First-principles data

the product complex of the gas-phase protolysis Ni(CH2CHCH2)2 + HCl → Ni(CH2CHCH2)Cl + CH3CHCH2, singlet
functional: ωB97X-D3(BJ)
separation of the hydrogen and carbon atoms between which the reaction forms a bond: 1.10 Å
Mayer bond order of the new H–C bond made by the reaction: 0.95

transition state of the gas-phase reaction Hf(CH3O)(MeCp)2(CH3) + SiH3NHSiH3 → Hf(N(SiH3)2)(CH3O)(MeCp)(CH3) + MeCpH, singlet path; second reactant: a molecular model of an imide bridge; surface modeled: silicon nitride; MeCpH: 1-methylcyclopentadiene
functional: ωB97X-D3(BJ)
length of the developing hydrogen–carbon bond: 1.33 Å
Mayer bond order between the bond-forming H and C atoms: 0.56

transition state of the gas-phase protolysis Ru(CH3)Cp(CO)2 + CH3OH → Ru(CH3O)Cp(CO)2 + CH4, reaction path with 2S+1 = 1
functional: ωB97X-D3(BJ)
length of the developing hydrogen–carbon bond: 1.30 Å
Mayer bond order between the bond-forming H and C atoms: 0.56

transition state of the gas-phase silylation Mo(CH2CHCH2)Cp(CO)2 + SiH4 → Mo(SiH3)Cp(CO)2 + CH3CHCH2, reaction path with 2S+1 = 1
functional: ωB97X-D3(BJ)
length of the developing hydrogen–carbon bond: 1.58 Å
Mayer bond order between the bond-forming H and C atoms: 0.23

transition state of the gas-phase reaction Hf(CH3)2Cp2 + SiH(OSiH3)3 → Hf(Si(OSiH3)3)(CH3)Cp2 + CH4, singlet path; second reactant: a molecular model of a hydride; surface modeled: silica
functional: ωB97X-D3(BJ)
length of the developing hydrogen–carbon bond: 1.50 Å
Mayer bond order between the bond-forming H and C atoms: 0.32

reactant complex of the gas-phase protolysis Ir(EtCp)(cod) + HI → Ir(cod)I + EtCpH, singlet; EtCpH: 1-ethylcyclopentadiene, cod: 1,5-cyclooctadiene
functional: ωB97X-D3(BJ)
separation of the hydrogen and carbon atoms between which the reaction forms a bond: 2.78 Å
Mayer bond order of the new H–C bond made by the reaction: 0.00

reactant complex of the gas-phase reaction Ru(EtCp)(dmpd) + Si(OH)(NH2)3 → Ru(OSi(NH2)3)(EtCp) + Hdmpd, singlet; second reactant: a molecular model of a silanol on nitride; surface modeled: silicon nitride; Hdmpd: 2,4-dimethyl-1,3-pentadiene, dmpd: 2,4-dimethylpentadienyl
functional: ωB97X-D3(BJ)
separation of the hydrogen and carbon atoms between which the reaction forms a bond: 2.41 Å
Mayer bond order of the new H–C bond made by the reaction: 0.03

product complex of the gas-phase protolysis CoCp2 + CH3OH → Co(CH3O)Cp + CpH, S = 1/2
functional: ωB97X-D3(BJ)
separation of the hydrogen and carbon atoms between which the reaction forms a bond: 1.10 Å
Mayer bond order of the new H–C bond made by the reaction: 0.92

intermediate of the gas-phase protolysis Pt(MeCp)(CH3)3 + HCOOH → Pt(HCOO)(MeCp)(CH3)2 + CH4, 2S + 1 = 1, sole reacting bonds: old Pt-C, new H-C
functional: ωB97X-D3(BJ)
separation of the hydrogen and carbon atoms between which the reaction forms a bond: 1.15 Å
Mayer bond order of the new H–C bond made by the reaction: 0.72

the transition state of the gas-phase protolysis Mo(CH2CHCH2)Cp(CO)2 + HI → Mo(CH2CHCH2)I(CO)2 + CpH, singlet path
functional: ωB97X-D3(BJ)
length of the developing hydrogen–carbon bond: 1.33 Å
Mayer bond order between the bond-forming H and C atoms: 0.46

gas-phase reaction Al(CH3)3 + SiF(OH)(OSiH3)2 → Al(OSiF(OSiH3)2)(CH3)2 + CH4, second reactant: a molecular model of a silanol beside a fluoride; surface modeled: silica
functional: ωB97X-D3(BJ)
newly formed H–C bond distance in product 2: 1.10 Å
H-C Mayer BO (bond formed, product 2): 1.00

gas-phase reaction HfCp2Cl2 + Si(OH)2(OSiH3)2 → Hf(OSi(OH)(OSiH3)2)CpCl2 + CpH, second reactant: a molecular model of a geminal silanol; surface modeled: silica
functional: ωB97X-D3(BJ)
newly formed H–C bond distance in product 2: 1.11 Å
H-C Mayer BO (bond formed, product 2): 0.92